First-principles data

crystal; case; theory; remark; result
amorphous InGaZnO4 (cooled at 3 K/ps); "Ga atom (neighbours O at 1.81, 1.83, 1.87 and 1.88 Å; nearest metal Zn at 3.01 Å), defect-free, quenched sample 1"; LAK ΔSCF on r2SCAN geometries; "not checked against measurements; a learned potential made the glass"; ΔEB(Ga 2p) with respect to the pristine-film Ga average -0.30 eV
RuCl(CO)2* → Ru(CO)2* + Cl* on the Al-terminated RuAl(100) surface; -; harmonic transition-state theory on r2SCAN+rVV10//rev-vdW-DF2; the same calculation in rev-vdW-DF2 missed its lab check on barriers; "log10(kf/s⁻¹) at 200 °C 9.9; log10(kf/s⁻¹) at 300 °C 10.4; log10(kf/s⁻¹) at 400 °C 10.8; log10 of the reverse rate constant in s⁻¹ at 300 °C, per site at unit coverages 7.7"